DFT results

Formula, Space group, Case, Theory, Remark, Result, experiment
Ba2 O9 V5, "P4/mmm, no. 123", "neutral O vacancy (site 4 of 4), 32-atom cell", r2SCAN+rVV10, doubtful, density of states N(E) averaged over approximately EF ± 0.4 eV 0.385 states/eV per atom; electron spin polarization in an energy window around EF 52.96 %; total magnetization of the cell 5.2 μB; largest on-site spin moment 1.069 μB, -
Cl6 Sr1 Th1, "R-3, no. 148", -, HSE06 hybrid DFT, -, calculated electronic band gap 6.63 eV, -
MgGeP2, I-42d, "Si substituting for Mg, 1 in 8", HSE06 hybrid DFT, doubtful, calculated max. energy gap near EF 0.882 eV, "undoped MgGeP2 (sphalerite, F-43m): band gap = 2.0 eV"
Cd2 Hg6 S1 Se3 Te4, "Pm, no. 6", -, PET-OMat-S (machine-learned potential), -, ΔHf -0.25 eV per atom, -
InGaAl3Sb5, Cm, -, DFT (PBEsol), without LO-TO splitting, ω_max(Γ) 313 cm^-1, -
Ga1 Mn1 V1, "I4mm, no. 107", "(100) surface plane, 11.8 Å film", r2SCAN meta-GGA, doubtful, density of states N(E) averaged over approximately EF ± 0.2 eV 0.283 states/eV per atom; electron spin polarization in an energy window around EF -4.88 %; largest on-site spin moment 3.961 μB, -
Au1 Si1 Sr1, "P-6m2, no. 187", -, r2SCAN meta-GGA, doubtful, density of states N(E) averaged over approximately EF ± 0.4 eV 0.485 states/eV per atom, -
germanium ditelluride, "I-4, no. 82", "substitutional Ga impurity at the Ge site, 1 in 10", DFT-LDA, doubtful: it includes the strain energy of another functional's geometry, substitution energy -0.81 eV, -
BaAl2S4, P4/nbm, "(100) surface, 15.3 Å film", DFT-LDA, -, valence band maximum below the vacuum level 6.38 eV, -
Ga5 Ti2, "P4/mbm, no. 127", -, HSE06 hybrid DFT, -, calculated electronic band gap 0.00 eV, -
Ag1 Cu1 S1 Se2 Si1, "P21, no. 4", -, MS0, doubtful: it includes the strain energy of another functional's geometry, enthalpy of mixing ΔH_mix from the Cmc21 end members Cu2SiSSe2 and Ag2SiSSe2 4.731 meV atom⁻¹, -
stannite Cu2CdSnS4, I-42m, -, r2SCAN meta-GGA, -, a-axis length 5.586 Å; c lattice constant 10.88 Å, a = 5.592 Å (tetragonal)
zinc-blende boron nitride, -, "substitutional Cd impurity at the B site, 1 in 27", r2SCAN meta-GGA, -, substitution energy 12.73 eV, -
Bi3 Ca5 O12, "P-62m, no. 189", "neutral O vacancy (3-fold site), 40-atom cell", HSE06 hybrid DFT, -, density of states N(E) averaged over approximately EF ± 0.4 eV 0.071 states/eV per atom, -
MgCrFe2B4, Pmmm, -, DFT (PBEsol), -, density of states N(E) averaged over approximately EF ± 0.4 eV 0.485 states/eV per atom; electron spin polarization in an energy window around EF -0.22 %; largest on-site spin moment 1.033 μB, -
lithium superoxide, "P21/c, no. 14", "neutral O vacancy (3-fold site), 24-atom cell, O-rich", HSE06 hybrid DFT, doubtful: it includes the strain energy of another functional's geometry, E_f -0.01 eV, -